Calculations on the reaction C3H4F3S* + H* → CF3C2H4SH at a full inhibitor layer of CF3C2H4SH (bound by CF3C2H4SH + OH* → C3H4SF3* + H2O; 3.3 per nm²) on a-HfO2 with a surface OH coverage of 6.7 per nm² (lateral cell area: 1.19 nm²) with transition-state theory on rev-vdW-DF2//r2SCAN+rVV10 (remark: r2SCAN+rVV10 missed its lab check on layers' densities and losses; no saddle was found; one patch of a glass that a learned potential made; the loss may only thin the layer) yield a log10(r_net / s⁻¹) per site at 150 °C, competing reactions neglected of -6.1, a log10(r_net / s⁻¹) per site at 250 °C, competing reactions neglected of -1.4, a log10(r_net / s⁻¹) per site at 350 °C, competing reactions neglected of 1.8 and a log10(r_net / s⁻¹) per site at 450 °C, competing reactions neglected of 4.1.